DFT results

trigonal BaZr2N3 (P-3m1, no. 164) by r2SCAN → magnetization M 0.0 μ_B/atom
Mg2PtO4 (P1) by r2SCAN → E_f -2.0 eV atom⁻¹
hexagonal Hg2Cd (P63/mmc, no. 194) by r2SCAN+rVV10 → density 12.35 g/cc, cohesive energy (E_coh) 0.91 eV atom⁻¹, DOS at the Fermi level 0.336 per eV per atom
triclinic Ti5AlGeSi8(001) surface (P-1, no. 2) by r2SCAN (remark: on (001), with the saddle 0.02 eV below the gas) → kinetic barrier to dissociative adsorption of N2 gas with the r2SCAN meta-GGA 0.00 eV
orthorhombic HgSn15S16(001) surface (Cmc21, no. 36) by r2SCAN+rVV10 → surface energy 0.3 J/m^2
rhombohedral BiMg16Si7O31F (R3m, no. 160) by r2SCAN0 → energy relative to the most stable decomposition products 73 meV atom⁻¹
Rb3BAs2 (C2/c) by r2SCAN+rVV10 → bulk elastic modulus 17 GPa
orthorhombic Hf4ReZn3(010) surface (Pmmm, no. 47) by PBEsol → surface energy 2.0 J/m^2
triclinic HfZr3Sn4O12 (P1, no. 1) by r2SCAN → calculated smallest direct gap 2.55 eV
Sn4TeSe3 (P213) by HSE06 → calculated smallest direct gap 1.38 eV, calculated fundamental gap including spin–orbit effects 1.27 eV
monoclinic K3Au3Br8 (C2/c, no. 15) by r2SCAN+rVV10 → magnetization M 0.0 μ_B/atom
tetragonal Ni5AlGe(112) surface (P4/mmm, no. 123) by r2SCAN → work function Φ 4.9 eV
monoclinic (NH4)4KMgZn6In2F21 (C2, no. 5) by r2SCAN → density 4.01 g/cc, energy relative to the most stable decomposition products 15 meV atom⁻¹, cohesive energy (E_coh) 3.62 eV atom⁻¹
hexagonal Hf3Ti2Si3 (P63/mcm, no. 193) by r2SCAN → E_f -0.9 eV atom⁻¹
tetragonal Na5Fe4(AsO4)5(SeO4) (I-4c2, no. 120), neutral vacant O site (VO), O-rich by r2SCAN+rVV10 → ΔEf 1.0 eV
orthorhombic Ti3Sn9O16 (C222, no. 21) by r2SCAN+U → calculated bandgap energy 1.5 eV
tetragonal Ra2InSb2F (P-4m2, no. 115) by r2SCAN+rVV10 → density 7.00 g/cc, energy relative to the most stable decomposition products 112 meV atom⁻¹, cohesive energy (E_coh) 3.68 eV atom⁻¹
Sc4Zr2Cu8Be12Zn3 (C2/m) by r2SCAN → average energy of a set of vacancies 1.68 eV
hexagonal molybdenum trioxide (P63cm, no. 185) by r2SCAN+U → density 3.91 g/cc, energy relative to the most stable decomposition products 9 meV atom⁻¹; vs measured: MoO3 (Pnma): density = 4.69 g/cm³ (298 K)
Sc2O2Te (P21/m) by r2SCAN+rVV10 → cell volume per atom 17 Å3/atom
cubic LaYCu6Ga4Rh4O24 (P23, no. 195) by r2SCAN → G 103 GPa, E 268 GPa
trigonal CsPa3O2N4 (P-3m1, no. 164) by r2SCAN+rVV10 → cell volume per atom 16 Å3/atom
tetragonal Fe3Au2Al2 (I4/mmm, no. 139) by r2SCAN → cell volume per atom 14 Å3/atom
monoclinic AlNbO4 (C2/m) by r2SCAN → bulk elastic modulus 193 GPa